Calculated properties

transition-state theory on r2SCAN+rVV10 gives the etch step (*Si)GeCl3 + HCl(g) → *SiH + GeCl4(g) (HCl breaking the last Ge-Si back bond) on hydrogen-terminated silicon (111) with one Si-H bond per top-layer atom (simulation box with 1.15 nm² in-plane area) (remark: this method missed its lab check on barriers) a base-10 logarithm of the reaction rate in s⁻¹ per unoccupied site, starting from the gaseous reactant at 1 Torr and 25 °C of -32.8, a base-10 logarithm of the reaction rate in s⁻¹ per unoccupied site, starting from the gaseous reactant at 1 Torr and 250 °C of -17.4, a base-10 logarithm of the reaction rate in s⁻¹ per unoccupied site, starting from the gaseous reactant at 1 Torr and 600 °C of -9.1, a decadic logarithm of the barrier-crossing rate constant in s⁻¹ from the adsorbed state at 25 °C of -27.4 and a decadic logarithm of the barrier-crossing rate constant in s⁻¹ from the adsorbed state at 250 °C of -10.6.
ωB97M-V without VV10//ωB97X-D3(BJ) gives gaseous LaOBr (name: bromooxolanthanum) (remark: not checked against measurements) a mean static electronic polarisability of 9.67 Å3.
transition-state theory on r2SCAN+rVV10 predicts that tetraisopropoxohafnium adsorbed on AlN(0001) with 3/4 ML NH2 and 1/4 ML NH3 on the top-layer Al atoms (1.00 nm² of surface per supercell) (remark: not checked against measurements; crowded by its periodic images; the polar slab has an unscreened field) has an Arrhenius activation energy of molecular desorption at 250 °C of 1.31 eV, a log10 of the prefactor of molecular desorption in s⁻¹ at 250 °C of 20.8, a log10 of the first-order rate constant for molecular desorption in s⁻¹ at 150 °C of 5.2, a log10 of the first-order rate constant for molecular desorption in s⁻¹ at 250 °C of 8.2, a log10 of the first-order rate constant for molecular desorption in s⁻¹ at 350 °C of 10.2 and a log10 of the first-order rate constant for molecular desorption in s⁻¹ at 450 °C of 11.6.
B2GP-PLYP-D3(BJ)//ωB97X-D3(BJ) gives As⁺ production in the gas phase through e⁻ + AsI → As⁺ + I + 2e⁻ (remark: not checked against measurements; an atom's spin-orbit lowering may be too small) a thermochemical onset at 0 K of 11.75 eV.
DFT-r2SCAN gives an O atom (bonded to 4 Zn; 3.09 Å from the defect) at an O vacancy holding one H (charge -1; as H on metal; the missing O was bonded to 4 Zn; nearest metals Zn at 1.3 Å, Zn at 1.7 Å, Zn at 1.7 Å, Zn at 2.8 Å and In at 3.3 Å) in amorphous In-Zn oxide (In:Zn = 1:3) (remark: such values missed their lab check; a learned potential made the glass; it may ionize in a larger cell; metals trap two of the electrons, and in HSE06 such forms are almost never as stable as charge +1; includes a lasting rearrangement of the glass) an oxygen-17 quadrupolar coupling C_Q of 2.05 MHz and an asymmetry parameter of the nuclear quadrupole interaction of 0.74.
LAK on r2SCAN geometries predicts that an O atom (bonded to 1 In, 1 Ga and 2 Zn at 1.82 to 2.47 Å) in low-density a-InGaZnO4 (ρ = 5.53 g/cm³) (pristine structure from quench run 1) (remark: such values missed their lab check; a learned potential made the glass; the sign means little, as η is near 1) has an oxygen-17 quadrupolar coupling C_Q of -2.45 MHz.
PBE0-D3(BJ) on r2SCAN+rVV10 geometries gives the reaction Ta-O + HF → Ta-F + H-O of one molecule with one Ta-O bond in Ta2O5 (amorphous) (one representative site, d(Ta–O) = 1.84 Å, ∠Ta–O–Ta = 145°, attacked Ta bound to 6 O, leaving O to 2 Ta) (remark: a learned potential made the glass; the attacked bond doesn't fully break) a computed zone-center band gap of the reacted supercell of 5.36 eV.
HSE06 on r2SCAN geometries gives the amorphous phase of In-Ga-Zn-O with 4:1:1 cation stoichiometry (without defects) (remark: such values missed their lab check, which had only other elements; a learned potential made the glass) a mean absolute ¹¹⁵In quadrupolar coupling constant C_Q averaged over 4 quenched samples of 209 MHz, a mean ¹¹⁵In NQCC magnitude (C_Q, lowest of 4 quenched configurations) of 205 MHz, a site-averaged absolute QCC (C_Q) of In-115, maximum among 4 quenched structures of 219 MHz and a scatter (1σ) of the mean size of the quadrupole coupling C_Q of ¹¹⁵In (over 4 quenched samples) of 7 MHz.
r2SCAN on r2SCAN+rVV10 geometries gives a C atom (in C4H8O; bonded to H, O and C, and to C of the surface) of reacted butanal (turned into C5H11O (with CH3 from the slab, on Si)) on trimethylsilylated α-cristobalite SiO2(101) (2.4 OSiMe3/nm², 2.4 OH/nm²) (at a coverage of 0.61/nm²) (remark: one of several forms of this termination; other products may be lower) a ground-state partial charge on C from Bader analysis of 0.55 e, a Bader charge of C with the core hole (hole charge included) of -0.54 e and an extra electrons in the adsorbate's Bader volumes with the core hole relative to the ground state (overestimate of charge transfer) of 0.63.
DFT-PBEsol predicts that monoclinic (P21/c) HfO2 with N on 6.25% of the anion sites and compensating vacancies on 3.12% of the O sites (stress-free, Hf32O58N4 cell) (remark: not checked against measurements) has a min(apc, bpc, cpc) of 5.117 Å, an intermediate pseudocubic lattice constant of 5.169 Å and a longest pseudocubic lattice parameter of 5.285 Å.
PBE0-D3(BJ)//ωB97X-D3(BJ) predicts that the dissociation of gaseous CoBr(CO)2 into CoBr(CO) and CO (remark: not checked against measurements) has a D_0 of 1.02 eV.
r2SCAN+rVV10 predicts that monoclinic HfO2, space group P21/c, with Te substituted on 6.25% of the cation sublattice (stress-free, Hf30Te2O64 SQS supercell, one configuration) (remark: not checked against measurements) has an average ion-clamped dielectric constant ε∞ of 4.70.
HSE06 on r2SCAN geometries gives an H atom (neighbours Ga at 1.56 Å (which has 3 O), Ga at 2.04 Å (3 O); nearest O at 2.55 and 2.56 Å) at an O vacancy holding one H (charge -1; as H on metal; the missing O was bonded to 3 Ga; nearest metals Ga at 1.5 Å, Ga at 1.7 Å, Ga at 2.2 Å, Ga at 2.9 Å and Ga at 3.4 Å) in amorphous Ga2O3 (remark: such values missed their lab check, which had only other elements; a learned potential made the glass; metals trap two of the electrons, and in HSE06 such forms are almost never as stable as charge +1; includes a lasting rearrangement of the glass) a C_Q (e²qQ/h) of ²H of 0.081 MHz and an asymmetry parameter of the nuclear quadrupole interaction of 0.18.
In experiments on HfC (Fm-3m), the formation enthalpy is -218.8 kJ/mol (cubic, 298 K). RPBE//rev-vdW-DF2 predicts that rock-salt hafnium(IV) carbide (Fm-3m) (remark: not checked against measurements) has a formation energy per atom of -0.89 eV atom⁻¹.
ωB97X-D3(BJ) gives the gas-phase oxidative addition CoCp(CO) + HCl → CoHCpCl(CO) (remark: a species has a lower, rearranged form) an internuclear distance R(Cl-H) of the ruptured bond in the reaction product of 2.57 Å, a MBO(Cl···H) for the cleaved bond in the product of 0.02, a Co–Cl internuclear separation for the product's new bond of 2.20 Å, a Mayer bond order of the new Co-Cl bond in the product of 0.93, a Co–H internuclear separation for the product's new bond of 1.44 Å and a Mayer bond order of the new Co-H bond in the product of 0.82.
transition-state theory with Eckart tunneling on r2SCAN-D4//ωB97X-D3(BJ) gives the oxidative addition reaction [Ru(tmm)(CO)2] + Si2H6 → [Ru(SiH3)2(tmm)(CO)2] in the gas phase (tmm: trimethylenemethane) (remark: the same calculation in ωB97M-V missed its lab check on rates; overstated, as the saddle lies below the reactants; may be far slower at low pressure) a log10 of the high-pressure-limit rate constant (cm³ molecule⁻¹ s⁻¹) at 100 °C of -11.9, a log10 of the high-pressure-limit rate constant (cm³ molecule⁻¹ s⁻¹) at 200 °C of -12.5, a log10 of the high-pressure-limit rate constant (cm³ molecule⁻¹ s⁻¹) at 300 °C of -12.9 and a log10 of the high-pressure-limit rate constant (cm³ molecule⁻¹ s⁻¹) at 400 °C of -13.1.
transition-state theory on rev-vdW-DF2//r2SCAN+rVV10 predicts that the reaction O-H* + HfCp2Me2 → O-Hf(C5H5)Me2* + CpH (HfCp2Me2 = bis(cyclopentadienyl)dimethylhafnium) at a full inhibitor layer of acetic acid (bound by AcOH + OH* → C2H3O2* + H2O; 6.7 per nm²), less one molecule per cell, on amorphous HfO2 with 6.7 OH per nm² (1.19 nm² cell, gas at 10 Pa) (remark: not checked against measurements; a surface atom is drawn up, over an unknown barrier; from a constrained structure, not a true saddle; one patch of a glass that a learned potential made; with estimated vibrations) has a log₁₀ of the net reaction rate per surface site (s⁻¹) at 150 °C, side reactions ignored of -25.7, a log₁₀ of the net reaction rate per surface site (s⁻¹) at 250 °C, side reactions ignored of -21.3 and a log₁₀ of the net reaction rate per surface site (s⁻¹) at 350 °C, side reactions ignored of -18.3.
ωB97M(2)//PBE0-D3(BJ) predicts that the gas-phase reaction Ni(acac)2 → Ni(acac) + acac (acac: acetylacetonate) (remark: not checked against measurements; a ground state's spin is unsure) has an enthalpy change for the reaction at 298 K of 373.8 kJ mol⁻¹.
r2SCAN on r2SCAN+rVV10 geometries predicts that a C atom (in C5H7O2; bonded to O and 2 C; one of 2 alike) of reacted acetylacetone (enol) (split into C5H7O2 (on Mg) and H (on O)) on clean (100)-oriented MgO surface (at a coverage of 0.71/nm²) (remark: other products may be lower; less sure, as electrons probably drifted into a level that the hole pulls down) has a Bader charge of C with the core hole (hole charge included) of -0.33 e and an extra electrons in the adsorbate's Bader volumes with the core hole relative to the ground state (overestimate of charge transfer) of 0.11.
ωB97M-V//ωB97X-D3(BJ) gives the gas-phase dissociative electron attachment e⁻ + SiCpMe2 → SiMe2⁻ + Cp (remark: not checked against measurements) a thermochemical onset at 0 K of 1.53 eV.
rev-vdW-DF2 gives the decomposition of adsorbed Ni(CH3CH(CH3)NC(CH2)NCH(CH3)CH3) to an adsorbed Ni atom and adsorbed CH3CH(CH3)NC(CH2)NCH(CH3)CH3 on the Si-terminated (111) surface of NiSi2 (remark: this method missed its lab check; no saddle was found on the path) a ΔE_max of the proposed path vs. adsorbed reactant of 0.28 eV.
r2SCAN+rVV10 predicts that the ligand transfer F* + HI → I* + HF, which hands I to a top Zn atom (originally bonded to 4 F and 1 O) on surface-fluorinated wurtzite ZnO(10-10), θ(F) = 11.9 nm⁻² (periodic surface cell, 1.34 nm² in area) (remark: the surface is metastable, as it has a lower form) has a Bader charge on the reacting Zn atom in the transition state of 1.46 e, a Bader charge on the reacting F atom in the transition state of -0.73 e, a Bader charge on the reacting H atom in the transition state of 0.39 e and a Bader charge on the reacting I atom in the transition state of -0.30 e.
harmonic transition-state theory on optB88-vdW//rev-vdW-DF2 predicts that the bond scission of adsorbed SiH2N(CH3)2 that gives N(CH3)2* and SiH2* on the Si-terminated (10-12) surface of NbSi2 (remark: the same calculation in rev-vdW-DF2 missed its lab check on barriers; the barrier may be too low, as DFT didn't follow the whole path) has a log10(k1/s⁻¹), forward step, T = 200 °C of 8.3, a log10(k1/s⁻¹), forward step, T = 300 °C of 9.1, a log10(k1/s⁻¹), forward step, T = 400 °C of 9.7 and a common logarithm of the rate constant of the back reaction in s⁻¹ per site, at 300 °C and unit coverages of 8.2.
r2SCAN+rVV10 predicts that the reaction [C2H6N]* + Mo(C6H6)2 → [C2H6N]Mo(C6H6)* + C6H6 at a full inhibitor layer of bis(dimethylamino)dimethylsilane (bound by SiMe2(NMe2)2 → SiC4H12N* + C2H6N*; 1.1 per nm²), less one molecule per cell, on clean TiN (100) facet (1.78 nm² of surface per supercell) (remark: not checked against measurements; a structure isn't fully relaxed; its electronic state is in doubt) has a final-state energy with products adsorbed, relative to reactants at infinite separation of -1.20 eV and a reaction energy including product desorption, relative to the separated reactants of -0.66 eV.
RPBE//r2SCAN+rVV10 predicts that the reaction C2H2(g) → C2H2* (addition to dangling bonds; one C atom bonds to the bare site) at a bare Si atom on otherwise H-covered 4H-SiC(0001) (H bonded to a neighbouring Si, A = 0.98 nm² per cell) (remark: r2SCAN+rVV10 missed its lab check on barriers) has an Ea (relative to the adsorbed state) of 0.20 eV, a relative energy of the transition state (zero = separated reactants) of 0.28 eV, a barrier for the reverse reaction of 0.87 eV and an overall activation energy, largest rise from any state to a later one of 0.28 eV.
HSE06 (relaxed in HSE06) predicts that amorphous indium gallium zinc oxide (In:Ga:Zn = 1:3:2 in atomic ratio) with interstitial fluorine (site where it relaxes to a fluoride ion in the -1 charge state, F coordinated to Ga (1.98 Å) and In (2.37 Å), Fermi level at the CBM, relative to ½F2) (remark: a learned potential made the glass; not checked against measurements; one site in one model) has a formation energy of the defect in the -1 charge state of -2.97 eV.
scalar-relativistic CCSD(T) predicts that a pair of neutral Be and Fe atoms in vacuum (collision treated classically, repulsive wall only, lowest state found, as a function of relative translational energy) (remark: not checked against measurements; less sure, as one determinant describes the pair poorly) has a MTCS at 100 eV of 1.64 Å², a MTCS at 300 eV of 0.881 Å², a MTCS at 1000 eV of 0.366 Å² and a MTCS at 3000 eV of 0.145 Å².
RPBE//rev-vdW-DF2 predicts that the reaction Ru(Me-amd)2(CO)2* + O* → Ru(CH3NC(CH2)NCH3)(Me-amd)(CO)2* + OH* on Ru(10-11) (Me-amd: N,N'-dimethylacetamidinate) (remark: the barrier may be too low, as DFT didn't follow the whole path) has a reaction barrier referenced to the separately adsorbed reactants of 1.04 eV.
RPBE gives Si at the [1-10] Σ19 (116) symmetric tilt grain boundary in bcc Mo (1 solute atom per 0.61 nm²) (remark: the same calculation in r2SCAN missed its lab check) an E_seg at the most favorable segregation site, relative to a substitutional site in bulk Mo (negative if bound) of -1.49 eV.
DFT-r2SCAN gives F on O's site in amorphous In-Ga-Zn oxide (In:Ga:Zn = 1:1:4) (charge -1, as a fluoride ion, with two electrons trapped near it, with F bonded to Ga at 1.88 Å, Zn at 2.08 Å, In at 2.58 Å) (remark: a learned potential made the glass; in a larger cell the conduction band may take its electrons) a harmonic frequency of the defect's highest localized mode with the host clamped of 437 cm⁻¹ and an AIM charge q(F) of that atom of -0.81 e.
B3LYP-D4/C-PCM gives the second transition state in the aqueous cleavage of the Ge-N bond of Ge(OH)3-NH2 (a cluster model of the oxidised surface of a nitride of Ge) by HF2⁻ (3 further explicit waters, etchant at 1 mol/L, associative path; at this point: Ge-F forms) a length of the Ge–N bond to the leaving group of 2.055 Å, a magnitude of the unstable-mode frequency of 130 cm⁻¹, a d(Ge–F) of the forming bond of 2.488 Å and an angle θ between the incipient bond and the bond to the leaving group (LG) of 89 °.
HSE06 on r2SCAN+rVV10 geometries gives orthorhombic Pca2₁ ZrO2 (0% biaxial strain in the (001) plane of the film) (remark: not checked against measurements) a computed energy band gap of 5.52 eV.